Computed values

Within DFT-r2SCAN, orthorhombic CuNi2Hf [#59] is found to have a mean Bader charge (Hf) of 1.61 e, a mean Bader charge (Ni) of -0.61 e and a mean Bader charge (Cu) of -0.40 e.

trigonal Cd3PCl3 [#164] was studied in r2SCAN+rVV10, where its mean Bader charge (Cd) equals 0.91 e, its mean Bader charge (P) equals -0.74 e and its mean Bader charge (Cl) equals -0.67 e.

Within DFT-r2SCAN, orthorhombic FeScC [#65] is found to have a mean Bader charge (Sc) of 1.58 e, a mean Bader charge (Fe) of 0.16 e and a mean Bader charge (C) of -1.74 e.

C32H28Cl4CuN6O2 [P-1] was studied in r2SCAN+rVV10, where its mean Bader charge (N) equals -0.54 e, its mean Bader charge (H) equals 0.08 e, its mean Bader charge (Cu) equals 1.09 e, its mean Bader charge (C) equals 0.13 e, its mean Bader charge (O) equals -1.16 e and its mean Bader charge (Cl) equals -0.46 e.

monoclinic Ba3AsN [#12] was studied in r2SCAN+rVV10, where its mean Bader charge (Ba) equals 1.23 e, its mean Bader charge (As) equals -1.93 e and its mean Bader charge (N) equals -1.77 e.

Within r2SCAN+rVV10, FrTl2NbS4 [I-42m] is found to have a mean Bader charge (Fr) of 0.81 e, a mean Bader charge (Tl) of 0.61 e, a mean Bader charge (Nb) of 1.91 e and a mean Bader charge (S) of -0.98 e.

tetragonal Al4Ga4Mg5 [#87] was studied in DFT-r2SCAN, where its mean Bader charge (Mg) equals 1.50 e, its mean Bader charge (Ga) equals -2.43 e and its mean Bader charge (Al) equals 0.56 e.

Within DFT-r2SCAN, cubic AlIrRhSc [#216] is found to have a mean Bader charge (Sc) of 1.60 e, a mean Bader charge (Rh) of -1.31 e, a mean Bader charge (Ir) of -2.19 e and a mean Bader charge (Al) of 1.91 e.

orthorhombic LiNa3H4 [#65] was studied in DFT-r2SCAN, where its mean Bader charge (Na) equals 0.82 e, its mean Bader charge (Li) equals 0.90 e and its mean Bader charge (H) equals -0.84 e.

orthorhombic RuY2B6 [#55] was studied in DFT-r2SCAN, where its mean Bader charge (Y) equals 1.75 e, its mean Bader charge (Ru) equals -0.04 e and its mean Bader charge (B) equals -0.58 e.

orthorhombic In2Rh2Mg [#74] was studied in DFT-r2SCAN, where its mean Bader charge (Mg) equals 1.57 e, its mean Bader charge (Rh) equals -1.19 e and its mean Bader charge (In) equals 0.41 e.

trigonal Cr8VTa3 [#156] was studied in DFT-r2SCAN, where its mean Bader charge (Ta) equals 0.71 e, its mean Bader charge (V) equals 0.88 e and its mean Bader charge (Cr) equals -0.37 e.

tetragonal Ga2ZnAgRh4 [#123] was studied in DFT-r2SCAN, where its mean Bader charge (Rh) equals -0.44 e, its mean Bader charge (Ag) equals 0.03 e, its mean Bader charge (Zn) equals 0.51 e and its mean Bader charge (Ga) equals 0.62 e.

Within DFT-r2SCAN, Ag4ZnGa [Pnma] is found to have a mean Bader charge (Ag) of -0.12 e, a mean Bader charge (Zn) of 0.27 e and a mean Bader charge (Ga) of 0.22 e.

Within DFT-r2SCAN, Cr2Ni3Pt3 [Pmmm] is found to have a mean Bader charge (Cr) of 1.05 e, a mean Bader charge (Ni) of 0.07 e and a mean Bader charge (Pt) of -0.77 e.

Within r2SCAN+rVV10, trigonal HgBiNaCl6 [#163] is found to have a mean Bader charge (Na) of 0.89 e, a mean Bader charge (Bi) of 1.77 e, a mean Bader charge (Hg) of 0.97 e and a mean Bader charge (Cl) of -0.61 e.

Within r2SCAN+rVV10, C8H5BF3IO4 [P-1] is found to have a mean Bader charge (C) of 0.33 e, a mean Bader charge (H) of 0.21 e, a mean Bader charge (B) of 2.30 e, a mean Bader charge (O) of -1.30 e, a mean Bader charge (I) of 1.23 e and a mean Bader charge (F) of -0.67 e.

orthorhombic InPt4Ti3 [#51] was studied in DFT-r2SCAN, where its mean Bader charge (Ti) equals 1.46 e, its mean Bader charge (Pt) equals -1.26 e and its mean Bader charge (In) equals 0.67 e.

Within DFT-r2SCAN, Y2Pd2Al3 [C2/m] is found to have a mean Bader charge (Y) of 1.61 e, a mean Bader charge (Pd) of -2.61 e and a mean Bader charge (Al) of 0.67 e.

tetragonal Rh4CaB4 [#86] was studied in DFT-r2SCAN, where its mean Bader charge (Ca) equals 1.46 e, its mean Bader charge (Rh) equals -0.34 e and its mean Bader charge (B) equals -0.02 e.

Within DFT-r2SCAN, tetragonal InMgYSr [#99] is found to have a mean Bader charge (Sr) of 1.22 e, a mean Bader charge (Y) of 1.23 e, a mean Bader charge (Mg) of -0.69 e and a mean Bader charge (In) of -1.76 e.

tetragonal SnPd4Sc3 [#123] was studied in DFT-r2SCAN, where its mean Bader charge (Sc) equals 1.62 e, its mean Bader charge (Pd) equals -1.24 e and its mean Bader charge (Sn) equals 0.12 e.

tetragonal SnMgY2N [#123] was studied in DFT-r2SCAN, where its mean Bader charge (Y) equals 1.60 e, its mean Bader charge (Mg) equals 1.56 e, its mean Bader charge (Sn) equals -2.52 e and its mean Bader charge (N) equals -2.24 e.

Within r2SCAN+rVV10, monoclinic AlTlI4 [#14] is found to have a mean Bader charge (Tl) of 0.64 e, a mean Bader charge (Al) of 2.19 e and a mean Bader charge (I) of -0.71 e.